Computed values

PBE0-D3(BJ)//ωB97X-D3(BJ) gives the gas-phase oxidative addition RhCp(CO) + SiH4 → RhH(SiH3)Cp(CO) (remark: the same calculation in ωB97M-V missed its lab check on transition metals' reaction enthalpies) an enthalpy of reaction at 298 K of -210.6 kJ mol⁻¹.
r²SCAN+rVV10//rev-vdW-DF2 gives the surface reaction RuO(OH)(ads) + H(ads) → RuO(ads) + H₂O(ads) on Ru(0001) (remark: the same calculation in rev-vdW-DF2 missed its lab check; the saddle is only one stage's, and another may be higher; DFT didn't follow the whole path; the saddle is mainly another motion than the bond's breaking) an activation energy relative to the separately adsorbed reactants of 1.23 eV.
transition-state theory on rev-vdW-DF2//r²SCAN+rVV10 gives the reaction MoOF4 → MoOF3* + F* at a full inhibitor layer of aniline (bound by aniline → C6H6N* + ½ H2; 4.5 per nm²) on bare TiN(100) surface (A = 1.78 nm², P = 10 Pa) (remark: not checked against measurements; from a constrained structure, not a true saddle; other bonds change too; the adsorbed precursor is ionized, so this holds only at about one per cell; the inhibitors move aside, over an unknown barrier; the top may be a constrained point on the way into the layer; with estimated vibrations) a log10 of net reaction events per site per second at 250 °C, disregarding competing reactions of -8.1, a log10 of net reaction events per site per second at 400 °C, disregarding competing reactions of -6.3 and a log10 of net reaction events per site per second at 550 °C, disregarding competing reactions of -5.1.
scalar-relativistic r²SCAN predicts that an isolated system of one neutral boron atom and one neutral tin atom (putative electronic ground state) has an E_HOMO at R = 0.9 Å of -6.55 eV, an E_HOMO at R = 1 Å of -6.60 eV, an E_HOMO at R = 1.1 Å of -6.53 eV, an E_HOMO at R = 1.2 Å of -6.36 eV, an E_HOMO at R = 1.3 Å of -6.13 eV and an E_HOMO at R = 1.4 Å of -5.89 eV.
ωB97X-D3(BJ) gives gaseous RhCp(CO)(PH3) (name: carbonyl(cyclopentadienyl)(phosphine)rhodium) a Hirshfeld atomic charge of Rh of 0.14 e, a net Hirshfeld charge on the C₅H₅ ligand of -0.13 e, a Hirshfeld charge on the CO ligand of -0.13 e and a sum of Hirshfeld atomic charges over the phosphine ligand of 0.12 e.
DFT-r2SCAN predicts that an In atom (with a share of the trapped electrons; neighbours O at 2.07, 2.13, 2.27 and 2.34 Å; nearest metal In at 2.97 Å; 1.72 Å from the defect) at an O vacancy (charge 0; the missing O was bonded to 4 In; nearest metals In at 1.7 Å, In at 2.1 Å, In at 2.2 Å, In at 2.4 Å and Ga at 3.4 Å) in amorphous In-Ga-Zn-O (In:Ga:Zn = 3:1:2) (remark: a learned potential made the glass; includes a lasting rearrangement of the glass) has a defect-induced increase in the s-electron population of the atom's sphere of 0.13.
r²SCAN+rVV10 predicts that an orthorhombic (Pca2_1) Hf₀.₅Zr₀.₅O₂(001) ferroelectric capacitor with O-terminated RuO₂(100) electrodes at zero bias (8 cation planes thick, ordered alloy, rutile RuO2 strained to fit the film, abrupt single-domain model, polarization counted from cubic fluorite, planes counted from the interface that the polarization points away from) (remark: not checked against measurements; the film became distorted at an interface) has a mean net Bader charge on the cations of cation layer 7 of 2.66 e and a mean net Bader charge on the cations of cation layer 8 of 2.63 e.
BEEF-vdW + harmonic transition-state theory on rescaled rev-vdW-DF2 geometries and vibrations predicts that inward diffusion of O at the Al-terminated γ-TiAl(110) surface (indices of the four-atom cell, 1.5 O atoms/nm², from its most stable site up to 2.15 Å deep to that 2.15 to 5 Å deep) (remark: not checked against measurements) has a log₁₀(k/s⁻¹) at 200 °C of -1.2, a log₁₀(k/s⁻¹) at 300 °C of 1.3 and a log₁₀(k/s⁻¹) at 400 °C of 3.0.
ωB97M-V//ωB97X-D3(BJ) predicts that the gas-phase dissociation Si(CF3)4⁺ → Si(CF3)3 + CF3⁺ (remark: not checked against measurements; the ion is at best metastable) has an energy change on dissociation at 0 K of 0.91 eV.
rev-vdW-DF2 gives an ordered monolayer of the carboxylic acid C3H6O2 (R-COOH → RCOO* + H*, R = ethyl, H* on a surface anion) on bare (101)-oriented anatase TiO₂ substrate (2.58 molecules/nm², 1 per cell) (remark: this kind of calculation missed its lab check) a height of the monolayer's topmost atom above that of the uncoated surface, excluding hydrogen atoms of 3.1 Å.
r²SCAN with HSE06 band edges gives copper at an interstitial site (Cuᵢ) in B-diniobium pentoxide (remark: a lower state may be missing; less sure for a partly filled d or f shell; the host's gap is unsure) a (2+/3+) CTL above the VBM of 1.51 eV, a (2+/3+) CTL below the CBM of 2.55 eV, a (+/2+) CTL above the VBM of 2.43 eV and a (+/2+) CTL below the CBM of 1.63 eV.
HSE06 ΔSCF on r²SCAN geometries gives an O atom (neighbours Ga at 1.82 Å (which has 4 O), In at 2.05 Å (5 O), In at 2.25 Å (4 O); 3.21 Å from the defect) at an O vacancy holding one H (charge -1; as H on metal; the missing O was bonded to 2 In and 1 Ga; nearest metals In at 1.9 Å, Ga at 1.9 Å, In at 2.1 Å, Zn at 3.9 Å and Zn at 3.9 Å) in amorphous InGaZnO4 of low density (5.53 g/cm³) (remark: not checked against measurements; a learned potential made the glass; metals trap two of the electrons, and in HSE06 such forms are almost never as stable as charge +1; without the cell's charged background, about 0.2 eV higher per unit of positive charge) an O 1s chemical shift in binding energy, referenced to the average of all O sites in the defect-free film of -0.71 eV.
r²SCAN-D4//ωB97X-D3(BJ) gives the gas-phase dissociative ionization e⁻ + Ta(NtBu)Br → TaBr⁺ + NtBu + 2 e⁻ (remark: not checked against measurements; a ground state's spin is unsure) a thermochemical threshold E_th(0 K) of 13.20 eV.
LAK predicts that TlCu₄Se₃ (#123) (r²SCAN geometry) has a ρλ along the a axis at constant λ of 23.8 ×10⁻¹⁶ Ω m², a ρλ along the c axis at constant λ of 152 ×10⁻¹⁶ Ω m² and a ratio λ/⟨σ⟩ of mean free path to direction-averaged conductivity (constant λ) of 33.1 ×10⁻¹⁶ Ω m².
r²SCAN+SOC gives Y₁₁Ni₄In₉ (#65) (r2SCAN-optimized geometry with lattice parameters c < a < b) a ballistic conductance per unit area across the (111) plane of 0.382 ×10¹⁵ S/m².
ωB97M-V//ωB97X-D3(BJ) gives the gas-phase dissociation CoMe(CO)3⁻ → Co(CO)3⁻ + CH3 (remark: not checked against measurements; far from the other functionals; the double hybrid and the other functionals disagree) an energy change on dissociation at 0 K of 1.80 eV.